DFT results

| Crystal | Space group | Case | Theory | Remark | Result |
|---|---|---|---|---|---|
| HfO2 | Pca21 | C on O's site next to Sc on Hf's site, charge -1, at a 3-fold site of O, C1 symmetry, local vibrational mode: the only one | r2SCAN meta-GGA | its lab check passed, but had no case like this; the structure may be metastable in r2SCAN; may lie within the host's longitudinal optical band | ¹⁶O → ¹⁸O isotope shift of the harmonic frequency for an O atom 1.55 Å from the defect C atom -5.2 cm-1 |
| 4H-SiC | P63mc | Si on C's site next to vanadium (V, which isn't a vacancy) on Si's site, 4H polytype, charge +2, Cs symmetry, local vibrational mode: the highest of 5, mainly a stretch of C-Si | r2SCAN meta-GGA | may lie within the host's longitudinal optical band | ²⁸Si→³⁰Si isotope shift of the harmonic frequency for the defect's Si atom -7.5 cm-1; harmonic wavenumber shift on replacing ¹²C with ¹³C at a neighboring site 1.77 Å from the defect Si atom -21.5 cm-1 |